Task: estimate the HSE06 result for the (110) surface of cubic MoTa3 (space group Fm-3m, cubic) (t_film = 4.6 Å) (remark: doubtful: it includes the strain energy of another functional's geometry).
Answer: E_surf 2.74 J/m^2

Q: What does PBEsol+SOC give for F-site Cl (ClF) (next to 1 Fe and 2 Mg) in monoclinic FeMgF4 (space group C2/c, monoclinic) (substituted fraction x = 1/16)?
A: The total spin magnetic moment of the cell is 15.99 Bohr magnetons, the maximum spin magnetic moment on a single atom is 3.662 Bohr magnetons and the maximum on-site orbital magnetic moment (absolute value) is 0.118 Bohr magnetons.

Task: estimate the r²SCAN+D3(BJ) result for the (100) surface of monoclinic Al6PAs5 (space group C2, monoclinic) (t_film = 17.9 Å) (remark: doubtful: it includes the strain energy of another functional's geometry).
Answer: E_surf 1.01 J/m^2

Task: estimate the HSEsol result for the (110) surface of tetragonal Ag3La5 (space group P4/mmm, tetragonal) (t_film = 13.3 Å).
Answer: computed band gap 0.00 eV

Task: estimate the r²SCAN+SOC result for ZrTi5C6 (space group C2/m) (remark: doubtful: it includes the strain energy of another functional's geometry).
Answer: E_f -1.00 eV/atom

Task: estimate the LDA result for a neutral O vacancy (3-fold site) in SrCO3 (space group Imm2) (30-atom cell, from the pure elements) (remark: doubtful: it includes the strain energy of another functional's geometry).
Answer: defect formation enthalpy ΔH_f 5.24 eV

Q: What does PBEsol give for the (100) surface of tetragonal PdMnP (space group P4/nmm, tetragonal) (t_film = 7.3 Å)?
A: The work function is 4.54 eV.

Task: estimate the OFR2 result for tetragonal Ag2NaAsO4 (space group I-42m, tetragonal) (remark: doubtful).
Answer: direction-averaged hole mass m_h (harmonic mean) 2.972 mₑ

Q: What does WC give for the (001) surface of monoclinic ScSeS (space group C2/m, monoclinic) (t_film = 15.1 Å)?
A: The VBM depth below vacuum is 5.04 eV.

Task: estimate the rVV10 result for S-site Br (BrS) (site 1 of 5) in monoclinic Sn2Pb4S5Se (space group Pm, monoclinic) (substituted fraction x = 1/20) (remark: doubtful).
Answer: substitution energy E_sub -0.17 eV

Q: What does PBEsol give for neutral antisite Sc on the Zn sublattice (ScZn) in hexagonal Zn3Pt2Sc (space group P6/mmm, hexagonal) (36-atom cell, chemical potentials of the pure elements)?
A: The defect formation enthalpy ΔH_f is -0.30 eV.

Q: What does PBEsol give for ScCo4Sn2Ge4 (space group I-42m)?
A: The bulk elastic modulus is 139 GPa.

Task: estimate the rVV10 result for monoclinic PtHf3Se8 (space group C2/m, monoclinic) (remark: without LO-TO splitting).
Answer: highest-frequency Γ mode without LO–TO splitting 219 cm^-1

Q: What does BEEF-vdW give for tetragonal ZnMoNb2 (space group P4/mmm, tetragonal)?
A: The mean density of states in a window of roughly ±0.4 eV centred on E_F is 0.603 states/eV per atom.

Task: estimate the r²SCAN+rVV10 result for the (10-10) surface of hexagonal Cu3Co2Ti3 (space group P-62m, hexagonal) (t_film = 16.8 Å).
Answer: mean density of states in a window of roughly ±0.2 eV centred on E_F 0.706 states/eV per atom

Q: What does PBEsol give for a neutral Pt vacancy (next to 4 Ni and 8 Pt) in CrPt6Ni (space group P4/mmm) (32-atom cell) (remark: doubtful: two programs disagree under PBEsol)?
A: The total spin magnetic moment of the cell is 6.424 Bohr magnetons.